1. Cr4NiGaS8 in F-43m: r2SCAN highest spin magnetic moment among all atomic sites 2.877 Bohr magnetons
2. dicesium hexachloroplutonate (Cs2PuCl6) in P-3m1: PBEsol+U highest spin magnetic moment among all atomic sites 4.010 Bohr magnetons
3. beta-Co2As2O7 in C2/m, at 15 GPa: HISS highest spin magnetic moment among all atomic sites 2.700 Bohr magnetons
4. CrFeF6 in R-3: LAK (remark: not the ground state) highest spin magnetic moment among all atomic sites 4.320 Bohr magnetons
5. LiCo2GaS4 in I-42m: PBEsol+U highest spin magnetic moment among all atomic sites 2.468 Bohr magnetons
6. InMnGaF6 in P312, -1.5% biaxial strain in the (0001) plane: AM05 highest spin magnetic moment among all atomic sites 4.589 Bohr magnetons, elastic strain energy 2.090 meV/atom, mean in-plane stress (negative in compression) -1.314 GPa
7. NaLi2MoF6 in R-3, +3% uniaxial strain along [0001], other dimensions held: HSE06 highest spin magnetic moment among all atomic sites 2.021 Bohr magnetons, elastic strain energy 3.251 meV/atom, uniaxial stress (tension positive) 2.729 GPa
8. NaPVO4 in I-4, on the lattice of NaBVO4: HSE06 highest spin magnetic moment among all atomic sites 2.605 Bohr magnetons